reaction Rh(C2H4)(Cp)* → Rh(Cp)* + C2H4* on Al/Rh-terminated RhAl(110) | r2SCAN+rVV10//rev-vdW-DF2 (remark: the same calculation in rev-vdW-DF2 missed its lab check; no saddle, as the path falls straight to the products) | energy of the highest point on the proposed path relative to the adsorbed reactant 0.62 eV
loss of one O atom from adsorbed WOBr3 to the W(110) surface, leaving WBr3* and O* | optB88-vdW//rev-vdW-DF2 (remark: the same calculation in rev-vdW-DF2 missed its lab check; a bond is so stretched that an adsorbate may be little more than its pieces; the barrier may be far too high, as the path may not begin at the reactant's lowest pose; no saddle, as the path falls straight to the products; a reactant or product has no intact minimum; further bonds break past the saddle) | energy of the highest point on the proposed path relative to the adsorbed reactant 0.44 eV
cleavage of CO2* into CO* and O* on Mo(110) with 7.1 CO per nm² preadsorbed, simulation cell of 1.12 nm² in the surface plane | rev-vdW-DF2 (remark: this method missed its lab check on clean surfaces' barriers; no saddle, as the path falls straight to the products) | energy of the highest point on the proposed path relative to the adsorbed reactant 0.14 eV | highest energy on the proposed pathway, referenced to products adsorbed on separate slabs 1.59 eV
reaction AlH2(Cp)* → AlH(Cp)* + H* on Al/Ni-terminated NiAl(110) | optB88-vdW//rev-vdW-DF2 (remark: the same calculation in rev-vdW-DF2 missed its lab check; no saddle, as the path falls straight to the products) | energy of the highest point on the proposed path relative to the adsorbed reactant 0.02 eV | apparent activation energy along the proposed path, relative to the reactant in the gas phase -1.92 eV